Simulation summary

crystal & functional & shortest interatomic distance across the interface [angstrom] & interface dipole potential step ΔV [eV] \\
\hline
P-3m1 PtSe$_{2}$(0001)/P3$_{1}$21 Se(10-10) interface & r2SCAN+rVV10 & 3.25 & 0.182 \\